First-principles data

oxygen vacancy with 2 incorporated hydrogen atoms near the interface of amorphous La2O3 on amorphous SiO2 (within non-crystalline La2O3, 0.5 Å from interface no. 1) was studied in DFT (r2SCAN) (remark: one site in one model; a nearby site is lower; a lower state of another sort isn't counted; includes a wider rearrangement of the stack; a lower structure may be missing; the passivant doesn't stay bonded at the defect; an unsure charge correction; not checked against measurements), where its dissociation energy into 2 separate interstitial H atoms 3.5 Å into amorphous SiO2 (positive if bound), Fermi level at the valence band maximum of amorphous La2O3 equals 1.16 eV.